Calculated properties

Formula; Symmetry; Theory; Result
Au3In2Si; Cmcm; DFT (r2SCAN); "Au 5d electron count per atom (filled states) 9.6; mean energy of the filled gold 5d states measured from the Fermi level -5.37 eV; In 5s electron count per atom (filled states) 1.4; mean energy of the filled indium 5s states measured from the Fermi level -5.47 eV; In 5p electron count per atom (filled states) 2.0; mean energy of the filled indium 5p states measured from the Fermi level -3.80 eV"
MgTiZnIn; Pmmm, no. 47; DFT (r2SCAN); "In 5p electron count per atom (filled states) 3.1; mean energy of the filled indium 5p states measured from the Fermi level -2.80 eV"
Ti4Mn3Ru; P4/mmm, no. 123; DFT (r2SCAN); "Ti 3d electron count per atom (filled states) 2.9; mean energy of the filled titanium 3d states measured from the Fermi level -1.88 eV; Mn 3d electron count per atom (filled states) 5.9; mean energy of the filled manganese 3d states measured from the Fermi level -1.86 eV; Ru 4d electron count per atom (filled states) 7.4; mean energy of the filled ruthenium 4d states measured from the Fermi level -2.76 eV"
TaNi12Ga3; P4/mmm; DFT (r2SCAN); "Ta 5d electron count per atom (filled states) 4.1; mean energy of the filled tantalum 5d states measured from the Fermi level -3.65 eV; Ni 3d electron count per atom (filled states) 8.8; mean energy of the filled nickel 3d states measured from the Fermi level -2.02 eV; Ga 4s electron count per atom (filled states) 1.3; mean energy of the filled gallium 4s states measured from the Fermi level -7.42 eV"
NiPt3Al4; R3; DFT (r2SCAN); "Ni 3d electron count per atom (filled states) 9.0; mean energy of the filled nickel 3d states measured from the Fermi level -1.67 eV; Pt 5d electron count per atom (filled states) 9.0; mean energy of the filled platinum 5d states measured from the Fermi level -4.19 eV; Al 3p electron count per atom (filled states) 2.2; mean energy of the filled aluminum 3p states measured from the Fermi level -4.47 eV"
Sr2Pd5Zn5; Pmmm, no. 47; DFT (r2SCAN); "Pd 4d electron count per atom (filled states) 9.6; mean energy of the filled palladium 4d states measured from the Fermi level -3.00 eV; Zn 3d electron count per atom (filled states) 10; mean energy of the filled zinc 3d states measured from the Fermi level -7.46 eV"
Rh9PdPt2; P4/mmm, no. 123; DFT (r2SCAN); "Rh 4d electron count per atom (filled states) 8.2; mean energy of the filled rhodium 4d states measured from the Fermi level -2.94 eV; Pd 4d electron count per atom (filled states) 9.1; mean energy of the filled palladium 4d states measured from the Fermi level -3.58 eV; Pt 5d electron count per atom (filled states) 8.8; mean energy of the filled platinum 5d states measured from the Fermi level -4.15 eV"
Ca2YbRuO6; P21/c; DFT (r2SCAN); "Yb 5d electron count per atom (filled states) 1.3; occupied Yb 5d band center relative to the valence band maximum -3.34 eV; Yb 4f electron count per atom (filled states) 13.1; occupied Yb 4f band center relative to the valence band maximum -1.49 eV; Ru 4d electron count per atom (filled states) 5.5; occupied Ru 4d band center relative to the valence band maximum -4.32 eV"
Lu2Mo3O12; P-42_1m, no. 113; DFT (r2SCAN); "Lu 5d electron count per atom (filled states) 1.1; occupied Lu 5d band center relative to the valence band maximum -2.88 eV; Lu 4f electron count per atom (filled states) 14; occupied Lu 4f band center relative to the valence band maximum -1.58 eV; Mo 4d electron count per atom (filled states) 3.4; occupied Mo 4d band center relative to the valence band maximum -3.68 eV"
Rb2HgI2Cl2; P2_1/m, no. 11; r2SCAN+rVV10; "Cl 3p electron count per atom (filled states) 5.7; occupied Cl 3p band center relative to the valence band maximum -1.46 eV"
Y3AgIn2; P-3m1; DFT (r2SCAN); "In 5p electron count per atom (filled states) 2.5; mean energy of the filled indium 5p states measured from the Fermi level -1.98 eV"
MgGa3Al; Cmce, no. 64; DFT (r2SCAN); "Ga 4s electron count per atom (filled states) 1.2; mean energy of the filled gallium 4s states measured from the Fermi level -5.87 eV; Ga 4p electron count per atom (filled states) 2.2; mean energy of the filled gallium 4p states measured from the Fermi level -3.70 eV; Al 3p electron count per atom (filled states) 2.1; mean energy of the filled aluminum 3p states measured from the Fermi level -4.16 eV"
PbYbBr4; P2/m, no. 10; r2SCAN+rVV10; "Pb 6s electron count per atom (filled states) 1.9; occupied Pb 6s band center relative to the valence band maximum -9.46 eV; Pb 6p electron count per atom (filled states) 1.2; occupied Pb 6p band center relative to the valence band maximum -5.79 eV; Yb 5d electron count per atom (filled states) 1.0; occupied Yb 5d band center relative to the valence band maximum -5.38 eV"
NaCdAuTe2; Pccm, no. 49; r2SCAN+rVV10; "Cd 4d electron count per atom (filled states) 10; occupied Cd 4d band center relative to the valence band maximum -8.11 eV; Au 5d electron count per atom (filled states) 9.8; occupied Au 5d band center relative to the valence band maximum -3.13 eV; Te 5s electron count per atom (filled states) 1.9; occupied Te 5s band center relative to the valence band maximum -10.59 eV"
Sr2MnRh4Sb3; P-4m2, no. 115; DFT (r2SCAN); "Sb 5p electron count per atom (filled states) 3.6; mean energy of the filled antimony 5p states measured from the Fermi level -3.74 eV"
Cu2RuO5; P4mm, no. 99; r2SCAN+rVV10; "Cu 3d electron count per atom (filled states) 9.2; occupied Cu 3d band center relative to the valence band maximum -2.43 eV; Ru 4d electron count per atom (filled states) 5.5; occupied Ru 4d band center relative to the valence band maximum -5.06 eV; O 2p electron count per atom (filled states) 4.8; occupied O 2p band center relative to the valence band maximum -4.10 eV"
BaAl2GeO6; C2/c, no. 15; DFT (r2SCAN); "Ba 5p electron count per atom (filled states) 5.9; occupied Ba 5p band center relative to the valence band maximum -10.11 eV; Al 3p electron count per atom (filled states) 0.7; occupied Al 3p band center relative to the valence band maximum -2.95 eV; Ge 4s electron count per atom (filled states) 0.5; occupied Ge 4s band center relative to the valence band maximum -6.98 eV"
VCoRhZn; F-43m; DFT (r2SCAN); "Zn 3d electron count per atom (filled states) 9.9; mean energy of the filled zinc 3d states measured from the Fermi level -7.37 eV"
Ru2TaIn; P4/mmm, no. 123; DFT (r2SCAN); "In 5p electron count per atom (filled states) 2.2; mean energy of the filled indium 5p states measured from the Fermi level -4.01 eV"
Pd4BiSb; C2/m, no. 12; DFT (r2SCAN); "Sb 5s electron count per atom (filled states) 1.6; mean energy of the filled antimony 5s states measured from the Fermi level -9.80 eV; Sb 5p electron count per atom (filled states) 3.2; mean energy of the filled antimony 5p states measured from the Fermi level -4.31 eV"
Ag5In2F12; C2/m, no. 12; DFT (r2SCAN); "F 2p electron count per atom (filled states) 5.6; occupied F 2p band center relative to the valence band maximum -3.79 eV"
CaNi2RhB; P4/mmm, no. 123; DFT (r2SCAN); "Ni 3d electron count per atom (filled states) 8.9; mean energy of the filled nickel 3d states measured from the Fermi level -1.90 eV; Rh 4d electron count per atom (filled states) 8.5; mean energy of the filled rhodium 4d states measured from the Fermi level -2.73 eV; B 2p electron count per atom (filled states) 2.8; mean energy of the filled boron 2p states measured from the Fermi level -4.38 eV"
C30H30N6O4; P-1, no. 2; r2SCAN+rVV10; "C 2p electron count per atom (filled states) 2.7; occupied C 2p band center relative to the valence band maximum -5.91 eV; H 1s electron count per atom (filled states) 0.7; occupied H 1s band center relative to the valence band maximum -6.40 eV; O 2p electron count per atom (filled states) 4.6; occupied O 2p band center relative to the valence band maximum -4.62 eV"
K2NaIrF6; I4/m; DFT (r2SCAN); "K 3p electron count per atom (filled states) 6.0; occupied K 3p band center relative to the valence band maximum -12.95 eV; Ir 5d electron count per atom (filled states) 7.0; occupied Ir 5d band center relative to the valence band maximum -1.84 eV; F 2p electron count per atom (filled states) 5.7; occupied F 2p band center relative to the valence band maximum -4.91 eV"
Er3Fe2Ge3; Cmcm, no. 63; DFT (r2SCAN); "Er 5d electron count per atom (filled states) 2.2; mean energy of the filled erbium 5d states measured from the Fermi level -2.48 eV; Fe 3d electron count per atom (filled states) 6.7; mean energy of the filled iron 3d states measured from the Fermi level -2.67 eV; Ge 4s electron count per atom (filled states) 1.4; mean energy of the filled germanium 4s states measured from the Fermi level -9.05 eV"
CeAg2Se3; P2_1/m, no. 11; r2SCAN+rVV10; "Ag 4d electron count per atom (filled states) 9.8; occupied Ag 4d band center relative to the valence band maximum -3.73 eV; Ce 5d electron count per atom (filled states) 2.1; Ce 4f electron count per atom (filled states) 1.1; occupied Ce 4f band center relative to the valence band maximum -1.02 eV; Se 4p electron count per atom (filled states) 4.6"
Sc2Si; P-62m; DFT (r2SCAN); "Sc 3d electron count per atom (filled states) 1.9; mean energy of the filled scandium 3d states measured from the Fermi level -1.64 eV; Si 3p electron count per atom (filled states) 3.5; mean energy of the filled silicon 3p states measured from the Fermi level -2.45 eV"
KLa(SO4)2·H2O; P3221; DFT (r2SCAN); "K 3p electron count per atom (filled states) 6.0; occupied K 3p band center relative to the valence band maximum -10.24 eV; La 5d electron count per atom (filled states) 1.0; occupied La 5d band center relative to the valence band maximum -3.68 eV; La 4f electron count per atom (filled states) 0.2; occupied La 4f band center relative to the valence band maximum -2.20 eV"
Zr4SnGeC2; P-6m2, no. 187; DFT (r2SCAN); "Zr 4d electron count per atom (filled states) 2.9; Sn 5s electron count per atom (filled states) 1.4; mean energy of the filled tin 5s states measured from the Fermi level -7.64 eV; Sn 5p electron count per atom (filled states) 2.8; mean energy of the filled tin 5p states measured from the Fermi level -2.99 eV; Ge 4s electron count per atom (filled states) 1.5"
ZnGa6Sn2; C2/m, no. 12; DFT (r2SCAN); "Zn 3d electron count per atom (filled states) 9.9; mean energy of the filled zinc 3d states measured from the Fermi level -8.02 eV; Ga 4s electron count per atom (filled states) 1.3; mean energy of the filled gallium 4s states measured from the Fermi level -5.72 eV; Ga 4p electron count per atom (filled states) 1.9; mean energy of the filled gallium 4p states measured from the Fermi level -3.88 eV"
CsBiMgF6; Imma, no. 74; DFT (r2SCAN); "F 2p electron count per atom (filled states) 5.7; occupied F 2p band center relative to the valence band maximum -2.58 eV"
PtAl4Ge; P4/mmm, no. 123; DFT (r2SCAN); "Pt 5d electron count per atom (filled states) 9.0; mean energy of the filled platinum 5d states measured from the Fermi level -5.09 eV; Al 3p electron count per atom (filled states) 2.0; mean energy of the filled aluminum 3p states measured from the Fermi level -4.45 eV; Ge 4s electron count per atom (filled states) 1.3; mean energy of the filled germanium 4s states measured from the Fermi level -9.54 eV"